r²SCAN on r²SCAN+rVV10 geometries run on organosilicate glass (SiCOH) with two methyl groups to three Si (modelled as Si27C18O45H54), reaction Si-CH3 + HF → Si-F + CH4 of one molecule with one Si-CH3 bond, at one 1.83 Å bond picked as typical, with the attacked Si bonded to 3 O and 1 C, and the leaving C to 3 H and 1 Si at angles of 110°, 110° and 113° to the bond (remark: not checked against measurements; the glass is a bond-switching model) finished: energy of the molecular precursor state relative to the gas-phase molecule plus the empty glass = -0.39 eV
r²SCAN-D4/SMD//B3LYP-D4 with no outer waters run on aqueous conversion of [Co(OH)4(H2O)2]⁻ (octahedral, singlet) to [Co(OH)4]⁻ (tetrahedral, quintet), H₂O(l) used to balance the equation (remark: not checked against measurements) finished: standard Gibbs free energy change at 25 °C = -48.4 kJ/mol
ωB97M-V//ωB97X-D3(BJ) run on gas-phase reaction MoOCl4 + Si(OH)(CH3)(OSiH3)2 → MoO(OSi(CH3)(OSiH3)2)Cl3 + HCl, second reactant: a molecular model of a silanol beside a methyl; surface modeled: a low-k organosilicate (remark: not checked against measurements; the new group bends back onto the metal, which a surface may not allow) finished: enthalpy change of the reaction at 298 K = -48.4 kJ/mol, ΔG of reaction at 100 °C and 1 bar = -24.5 kJ/mol, ΔG of reaction at 200 °C and 1 bar = -18.4 kJ/mol, ΔG of reaction at 300 °C and 1 bar = -12.4 kJ/mol, ΔG of reaction at 400 °C and 1 bar = -6.5 kJ/mol
r²SCAN+rVV10 run on Mo(110) (clean surface), reaction MoO2(acac)2 → C10H13MoO6* + H* (by C-H scission; MoO2(acac)2 = bis(acetylacetonato)dioxomolybdenum), 1.54 nm² supercell (remark: this method missed its lab check on barriers; other bonds change too) finished: ΔE_TS (vs. separated reactants) = -6.53 eV, largest barrier from a minimum on the path itself = 0.21 eV
HSE06 hybrid DFT run on tetragonal HfSiO₄ (space group No. 141), N_O defect, charge +3, spin 1, about C1 symmetry, nucleus: O with 1 Si at 1.63 Å and 2 Hf at 2.10 to 2.26 Å, 2.88 Å from the atom with the most spin (remark: this charge is never the stable one; a lower, rearranged state exists) finished: ¹⁷O isotropic hyperfine coupling constant = -1.76 MHz, ¹⁷O anisotropic HFCC A_aniso (A∥ = A_iso + 2A_aniso) = -1.09 MHz, ¹⁷O quadrupolar coupling constant C_Q = -2.85 MHz, electric field gradient asymmetry parameter = 0.79, spin density integrated over the atom's Voronoi cell = 0.009 electrons, N_p↑ − N_p↓ in the atom's PAW sphere = 0.008 electrons
r²SCAN ΔSCF on r²SCAN+rVV10 geometries run on clean Si(100)-p(2×2) with buckled dimers, C atom (in C4H10Al; bonded to 3 H and C; one of 2 alike) of reacted AlEt3 (split into C4H10Al (on Si) and C2H5 (on Si)), surface concentration Γ = 0.85 nm⁻² (remark: its lab check passed, but had no case like this; other products may be lower) finished: C 1s binding energy (referenced to the vacuum level of the adsorbate-free surface, calibrated to one measured line) = 289.42 eV
r2SCAN meta-GGA run on amorphous InGaZnO4 (cooled at 270 K/ps), In atom (bonded to 5 O; 2.92 Å from the defect) at an O vacancy (charge +2; the missing O was bonded to 2 In and 1 Ga; nearest metals In at 2.6 Å, In at 2.6 Å, Zn at 2.8 Å, In at 2.9 Å and Ga at 3.1 Å) (remark: not checked against measurements; a learned potential made the glass; without the cell's charged background, about 0.2 eV higher per unit of positive charge; with the core hole its sign may differ) finished: initial-state ΔBE(In 1s) vs. the In mean in the defect-free film = 0.51 eV, initial-state In 1s core-level binding energy shift relative to the same atom in the defect-free structure = 0.45 eV
PBE0-D3(BJ)//ωB97X-D3(BJ) run on gaseous AlCl(NEt2), name: chloro(diethylamido)aluminium (remark: not checked against measurements) finished: vertical ionization energy = 7.83 eV, IE_ad = 6.47 eV, vertical electron affinity EA_v = 1.05 eV, adiabatic electron affinity (AEA) = 1.65 eV, negative-ion vertical detachment energy = 2.10 eV
r²SCAN ΔSCF run on α-Al2O3 (space group R-3c), C on Al's site next to C on O's site, charge +3, atom: C with 3 O at 1.38 to 1.52 Å and 1 C at 1.49 Å, part of the defect (remark: such values missed their lab check; less sure, as charge may have moved towards the hole) finished: ΔE_B(C 1s) relative to C_Al (q = +1) = -0.74 eV, core-hole screening contribution to the C 1s binding-energy shift with respect to substitutional C_Al with charge +1 = -0.03 eV
scalar-relativistic MP2 run on single gas-phase pair of neutral Rb and Ta atoms, lowest potential curve found, separated-atom asymptote set to zero (remark: not checked against measurements) finished: pair potential V(r) at r = 0.6 Å = 1659.3 eV, pair potential V(r) at r = 0.7 Å = 934.9 eV, pair potential V(r) at r = 0.8 Å = 561.8 eV, pair potential V(r) at r = 0.9 Å = 349.8 eV, pair potential V(r) at r = 1 Å = 222.7 eV
PBEsol + Boltzmann transport with a constant relaxation time run on L12 ScRh₃, r2SCAN lattice parameters and atomic positions (remark: the same calculation in r2SCAN missed its lab check on Hall coefficients for a constant mean free path; the mean Hall coefficient's sign depends on the scattering that is assumed) finished: ordinary low-field Hall coefficient R_H at 295 K (negative for electrons) = 1.10 ×10⁻¹⁰ m³/C
GGA-PBEsol run on cubic Cu (space group No. 225), atomic hydrogen adsorbed on the (111) surface, H in a mid-terrace hcp site on unreconstructed vicinal (332), coordinated to 3 terrace Cu, close-packed B-type steps (triangular microfacet), terrace width 11.7 Å, one H per 7.6 Å of step (remark: not checked against measurements; sensitive to the k-mesh) finished: relative energy ΔE with respect to the most favorable terrace site = 0.00 eV